DFT results

Task: estimate the PBEsol result for Al(111) (t_film = 21.0 Å).
Answer: DOS within ~0.2 eV of EF 0.383 states/eV per atom

Q: What does PBE give for monoclinic B3AlP2As2(010) (Cm) (t_film = 6.8 Å)?
A: The conduction band minimum below the vacuum level is 4.79 eV.

Task: estimate the PBE result for triclinic In4Al2As5P (P1).
Answer: average electron effective mass 0.03 m₀

Task: estimate the PW91 result for Ru substituting for Ir in SrIr2 (Fd-3m) (25% Ru) (remark: doubtful: the average over energy may be far from the value at the Fermi level itself, and can even change the other way).
Answer: DOS within ~0.4 eV of EF 0.991 states/eV per atom

Task: estimate the PBEsol result for a neutral Al antisite on the Ru site (Al_Ru) in trigonal Al6Cu2Ru (P-3m1) (36 atoms per supercell).
Answer: DOS within ~0.4 eV of EF 0.343 states/eV per atom

Task: estimate the LDA result for hexagonal W2NbCN2 (P-6m2).
Answer: DOS within ~0.2 eV of EF 0.286 states/eV per atom, Voigt–Reuss–Hill shear modulus 259.2 GPa, VRH Young's modulus 640.1 GPa, elastic modulus C11 726.1 GPa, elastic modulus C12 213.0 GPa and elastic modulus C13 216.2 GPa

Q: What does LAK give for a free-standing 2D crystal of PtSe2?
A: The conduction band minimum below the vacuum level is 4.35 eV.

Task: estimate the PBE result for Ge substituting for Sb (Ge_Sb) in skutterudite FeSb3 (1 out of 24).
Answer: unit-cell parameter a 9.160 Å, avg. dopant–NN distance (2 neighbors) 2.331 Å and ΔV/V (per-atom volumes) -0.641 %

Q: What does LDA give for orthorhombic NbTiGe2(100) (Cmmm) (t_film = 3.6 Å) (remark: doubtful: it includes the strain energy of another functional's geometry)?
A: The surface energy per unit area is 2.18 J/m^2.

Task: estimate the PBE+D3(BJ) result for a free-standing 2D crystal of monoclinic CdMgCl2Br2 (Cm) (3-layer-thick film).
Answer: cleavage energy Ecl 0.20 J/m^2

Q: What does PBE+D3(BJ) give for a neutral missing Ta atom (V_Ta) in trigonal MoTaSSe3 (P3m1) (24 atoms per supercell)?
A: The avg. 1NN radial relaxation around the defect (+ outward, − inward) is -0.006 Å and the maximum host-atom displacement is 0.081 Å.

Task: estimate the MACE-MPA-0 (machine-learned potential) result for O substituting for Cl (O_Cl) (site 3 of 3) in trigonal RbCs5Cl6 (P-3m1) (1 out of 18).
Answer: ΔE_sub 2.34 eV

Task: estimate the rSCAN result for a free-standing 2D crystal of Cd2AsPO6 (remark: doubtful: it includes the strain energy of another functional's geometry).
Answer: E_mix (reference: CdPO3 and CdAsO3 sheets of the same type) 1.647 meV atom⁻¹

Task: estimate the PBE result for rhombohedral Ga3B2As4Sb(11-20) (R3m) (t_film = 7.7 Å).
Answer: conduction band minimum below the vacuum level 4.07 eV

Task: estimate the PBE+D3(BJ) result for Cd substituting for Bi (Cd_Bi) in rhombohedral BiSbSe3 (R3m) (doped with 14.3% cadmium and biaxially strained by -0.5% in the (0001) plane).
Answer: unit-cell parameter a 4.065 Å, cell length c 28.23 Å, avg. dopant–NN distance (6 neighbors) 2.876 Å and ΔV/V (per-atom volumes) -0.574 %

Task: estimate the HSE06@PBE result for Se substituting for Cl (Se_Cl) in SiS2-type BeCl2 (dopant: Se, 12.5%).
Answer: computed maximum gap around the Fermi energy 4.165 eV, computed E_LUMO − E_HOMO 2.079 eV, total magnetization of the cell 1 μB and highest spin magnetic moment among all atomic sites 0.369 μB

Q: What does r2SCAN give for monoclinic GeSi3 (P21/m)?
A: The computed maximum gap around the Fermi energy is 0.530 eV and the computed E_LUMO − E_HOMO is 0.530 eV.

Q: What does PBEsol give for triclinic Ge2SnSiO8 (P1)?
A: The cell volume per atom is 17.2 Å³/atom.

Task: estimate the WC result for a neutral missing S atom (V_S) (site 1 of 3) in a sheet of Bi2Sb2SeS3Te2 (20 atoms per supercell) (remark: doubtful).
Answer: VBM depth below vacuum 5.00 eV

Task: estimate the RPBE result for a (10-10) thin film of CuSn (thickness of about 11 Å, with substitution of the outermost Sn by Al) (remark: doubtful).
Answer: DOS within ~0.2 eV of EF 0.451 states/eV per atom

Q: What does PBEsol give for B substituting for Si (B_Si) (site 1 of 2) in tetragonal SnHfSi2O8 (I-4m2) (1 out of 6)?
A: The unit-cell parameter a is 6.554 Å, the cell length c is 5.933 Å, the avg. dopant–NN distance (4 neighbors) is 1.493 Å and the ΔV/V (per-atom volumes) is -1.263 %.

Task: estimate the PBE result for orthorhombic TiHfSi2(010) (Pmc21) (t_film = 10.2 Å).
Answer: DOS within ~0.2 eV of EF 0.682 states/eV per atom

Task: estimate the r2SCAN result for monoclinic RhRu(001) (C2/m) (t_film = 16.5 Å).
Answer: surface energy per unit area 2.74 J/m^2

Task: estimate the PBEsol result for O substituting for N (site 1 of 2) in beta-Sn3N4 (P63/m) (1 in 16).
Answer: unit-cell parameter a 8.839 Å, cell length c 3.459 Å, avg. dopant–NN distance (3 neighbors) 2.091 Å and ΔV/V (per-atom volumes) 0.875 %